Computed values

r2SCAN predicts that K2ScRuO6 (space group Fm-3m, #225) has a bulk modulus of 145 GPa. PBEsol predicts that Zr2HgN (space group Cmcm, #63) has a bulk modulus of 155 GPa. PBEsol predicts that BeAg2I4 (space group I-42m, #121) has a bulk modulus of 18 GPa. PBEsol gives CsKLiP (space group R3m, #160) a bulk modulus of 6 GPa. PET-OMat-S (machine-learned potential) gives Mg3Hg5S6Se2 (space group P3m1, #156) a bulk modulus of 48 GPa. PBEsol predicts that RbAlS2 (space group C2/c) has a bulk modulus of 17 GPa. PBEsol predicts that Ti6PtGa (space group Pm-3) has a bulk modulus of 146 GPa. PBEsol predicts that Sc4Ag4Al3In (space group Imm2, #44) (remark: doubtful: it relaxed to a cell whose proportions differ from the given one's by over 8%) has a bulk modulus of 90 GPa.